Computed values

We ran r2SCAN on Cu-for-Sc substitution at the Al₃Sc(111)‖3C-SiC(111) (Si-terminated) coincidence interface (solute coverage 1 atom per 1.16 nm², 4:13 coincidence cell, 13.9° rotation, SiC strained 4.1% and 4.1%) (remark: not checked against measurements; an idealized interface, with no sites tried inside the SiC; the conductor would break within itself first; includes a transfer of charge that parted faces wouldn't have) and found that its free-surface segregation energy from a substitutional site in bulk Al3Sc (negative if bound) (solute on the SiC fracture surface) is 0.42 eV.
We ran r2SCAN on Sc-site Ru at the commensurate Al₃Sc(111)/TiN(111) heterointerface, Ti-terminated on the TiN side (solute coverage 1 atom per 0.87 nm², 1:4 coincidence cell, 0° rotation, TiN strained -3.4% and -3.4%) (remark: not checked against measurements; an idealized interface, with no sites tried inside the TiN; the conductor would break within itself first) and found that its free-surface segregation energy from a substitutional site in bulk Al3Sc (negative if bound) (solute on the TiN fracture surface) is 1.44 eV.